Calculations on Zn in place of Al, Ga or In at the interface of In0.5Al0.5P on In0.5Ga0.5P(001) (1.55×10¹⁴ per cm²) with HSE yield a segregation energy (from the interior of In0.5Ga0.5P) of 0.03 eV, a segregation energy (from the interior of In0.5Al0.5P) of -0.15 eV and a partition energy (inside In0.5Al0.5P less inside In0.5Ga0.5P) of 0.18 eV.
Calculations on cubic La$_2$O$_3$(110) deposited on rhombohedral KTbS$_2$(10$\bar{1}$1) with r²SCAN+rVV10 yield a work of separation of 0.75 J/m², a shortest distance across of 2.26 Å and an interface dipole of -1.67 eV.
Calculations on PdGe on β-Ga$_2$O$_3$(100) with r²SCAN yield an interface energy of 1.66 J/m².
With r²SCAN with HSE06 band edges, we obtain for TiSi on H-terminated diamond(110) (remark: this method failed its lab check) an electron barrier of 4.77 eV and a hole barrier of 0.53 eV.
With HSE, we obtain for substitutional Sn on the Ge site at the GaAs/Ge(110) interface (1.46×10¹⁴ cm⁻²) an energy relative to the main interface site (in place of Ge, in the interior of Ge) of 0.09 eV, an energy relative to the main interface site (in place of Ge, in the second atomic layer of Ge) of 0.08 eV and an energy relative to the main interface site (in place of Ge, in the first atomic layer of Ge) of 0.00 eV.
Calculations on tetragonal InGaAs$_2$(001) [zincblende (100)] grown on cubic CuI(100), coincidence cell 2 with HSE (remark: not checked against measurements) yield a valence offset (film less substrate) of -0.35 eV and a conduction offset (film less substrate) of -2.31 eV.
With a dielectric-dependent hybrid+SOC, we obtain for the β-Al$_{0.25}$Ga$_{1.75}$O$_3$/β-Al$_{1.25}$In$_{0.25}$Ga$_{0.5}$O$_3$ heterojunction, strained to β-Al$_{1.25}$In$_{0.25}$Ga$_{0.5}$O$_3$ ($\bar{2}$01) (remark: this method failed a lab check: barrier for holes) a hole barrier from the first layer into the second of 0.080 eV.
With r²SCAN+rVV10, we obtain for monoclinic TaAs$_2$(20$\bar{1}$) deposited on trigonal BaMg$_2$P$_2$(10$\bar{1}$1) (remark: this method failed a lab check: work of separation) a work of separation of 0.88 J/m².
Calculations on hexagonal NbN(10$\bar{1}$0) deposited on InSe(0001) (P$\bar{6}$m2) with r²SCAN+rVV10 yield a shortest distance across of 3.24 Å and an interface dipole of 0.05 eV.
Calculations on the amorphous HfO$_2$/crystalline NbTiN$_2$ interface, with 2 interfacial O atoms per nm² with r²SCAN with HSE06 band edges (remark: a learned potential made the glass; doubtful) yield a hole barrier of 3.772 eV.
With r²SCAN, we obtain for amorphous Si0.8Pr0.2O1.9 on GaN (remark: a learned potential made the glass) an insulator density of 3.205 g/cm³ and an insulator's optical permittivity of 2.525.
Calculations on Fm-3m Al(100) on P4/nmm BaHCl(001) with r²SCAN+rVV10 yield a shortest distance across of 2.82 Å and an interface dipole of 0.23 eV.
Calculations on L21 Co$_2$FeGa(110) deposited on orthorhombic Bi$_2$S$_3$(100) with r²SCAN+rVV10 (remark: this method failed a lab check: work of separation) yield a work of separation of 1.78 J/m².
With r²SCAN, we obtain for Pd(001)/GaAs(001) interface with In on the Ga site (0.78×10¹⁴ cm⁻²) (remark: an idealized interface; this method failed its lab check on Si and Ge) a segregation energy (from the interior of GaAs) of -0.08 eV and a shift of the electron barrier (doped less clean) of 0.02 eV.
With r²SCAN+rVV10 with dielectric-dependent hybrid r²SCAN band edges, we obtain for Fm-3m CdF2(111) on Fm-3m CaF2(111) (remark: this method missed its lab check) a valence offset (film less substrate) of 0.93 eV.
With HSE06+SOC, we obtain for the GaAs/Al$_{0.25}$Ga$_{0.75}$As$_{0.875}$P$_{0.125}$ heterojunction, strained to GaAs$_{0.0625}$P$_{0.9375}$ (001) an electron barrier from the first layer into the second of -0.069 eV, a hole barrier from the first layer into the second of 0.236 eV, a calculated first layer's gap of 1.478 eV and a calculated second layer's gap of 1.645 eV.
Calculations on tetragonal TiH$_2$(112) deposited on orthorhombic GeSe(100) with r²SCAN+rVV10 (remark: this method failed a lab check: work of separation) yield a work of separation of 1.07 J/m².
Calculations on orthorhombic K$_2$PtS$_2$(011) deposited on cubic SrF$_2$(111) with r²SCAN+rVV10 yield a work of separation of 0.41 J/m², a shortest distance across of 2.54 Å and an interface dipole of -0.49 eV.
Calculations on NiZn on 3C-SiC(110) with r²SCAN yield an interface energy of 2.10 J/m².
With r²SCAN+rVV10, we obtain for cubic LuPd(111) deposited on tetragonal CdAs$_2$(100) (remark: this method failed a lab check: work of separation) a work of separation of 2.13 J/m².
With r²SCAN+rVV10, we obtain for PtTe2 on MoSeTe a binding energy of 15.48 meV/Å², a spacing of 3.849 Å and an interface dipole of 0.133 eV.
Calculations on tetragonal Sr$_4$As$_2$O(001) grown on cubic RuSi(100) with r²SCAN+rVV10 with HSE06 band edges yield a valence offset (film less substrate) of -0.25 eV and a conduction offset (film less substrate) of 0.80 eV.
With r²SCAN+rVV10 with HSE06 band edges, we obtain for a TaN(10$\bar{1}$0) (P$\bar{6}$m2)/hexagonal CuAlO$_2$(10$\bar{1}$0) Schottky contact (remark: this method failed a lab check: a barrier's change between two metals on one substrate) an electron barrier of 2.24 eV and a hole barrier of 1.26 eV.
With r²SCAN+rVV10, we obtain for monoclinic Ni$_3$Sn$_4$(001) deposited on tetragonal CdZnTe$_2$(001) [zincblende (100)] (remark: this method failed a lab check: work of separation) a work of separation of 0.82 J/m².